Calculated properties

## ZnInGaO4 in R3m, Ti on Ga's site, ordered model, charge +1, no free-carrier scattering, averaged over directions
PBEsol (partly with r2SCAN force constants) + T-matrix and Boltzmann transport results
remark: the same calculation in r2SCAN missed its lab check on dopants that give free carriers; the defect's scattering is probably a little low; the real, disordered material conducts heat much less well
lattice thermal conductivity at 300 K (1e17 defects/cm³): 23.2 W/(m K)
lattice thermal conductivity at 300 K (1e18 defects/cm³): 23.2 W/(m K)
lattice thermal conductivity at 300 K (1e19 defects/cm³): 23.2 W/(m K)
lattice thermal conductivity at 300 K (1e20 defects/cm³): 22.5 W/(m K)
lattice thermal conductivity at 300 K (1e21 defects/cm³): 18.7 W/(m K)